Simulation summary

At the ωB97M(2) with measured sublimation enthalpies and rev-vdW-DF2's formation energy of the solid level, the reaction 5 MoH2Cp2(g) + Si3H8(g) → Mo5Si3(s) + 10 CpH(g) + 4 H2(g) (remark: the same calculation in ωB97M-V missed its lab check) shows an enthalpy of reaction at 298 K of -2.57 eV.
According to transition-state theory on r²SCAN+rVV10, the reaction AsH2C(CH3)3(g) + CH3* → AsHC(CH3)3* + CH4(g) (exchange with a surface group; the molecule's H atom bonds to the surface group's C atom, and the rest of the molecule stays on the surface) at a surface Al atom on otherwise clean (110)-oriented AlAs surface (a neighbouring As bears H, 1.36 nm² cell) (remark: not checked against measurements) has a log10 of the rate constant in s⁻¹ from the adsorbed state at 400 °C of 4.5, a log10 of the rate constant in s⁻¹ from the adsorbed state at 550 °C of 6.0 and a log10 of the rate constant in s⁻¹ from the adsorbed state at 700 °C of 7.0.
According to r2SCAN, an O atom (bonded to 4 In at 2.10 to 2.54 Å) in In-Zn-O in the amorphous phase (In:Zn at. ratio 5:1) (defect-free, quenched sample 4) (remark: such values missed their lab check; a learned potential made the glass) has a ¹⁷O quadrupolar coupling constant C_Q of -2.29 MHz and a η (EFG) of 0.85.
At the LDA level, a bilayer of H-MoSTe (S-Mo-Te from the bottom) in AbA BaB stacking (sites lettered from the bottom, anions in capitals) (remark: not checked against measurements; rough, as the gap is nearly or fully closed) shows an interlayer separation measured between the facing planes of atoms of 3.085 Å, an electrostatic potential jump from the vacuum below to the vacuum above of 2525.8 mV, a wavenumber of the rigid-layer shear mode of 21.0 cm^-1 and an interlayer breathing mode of rigid layers of 33.8 cm^-1.